* Ca2Sb2O5 [Pnma]: r²SCAN electron mass (along c) 0.23 m_e, electron mass (along b) 0.98 m_e, electron mass (along a) 6.5 m_e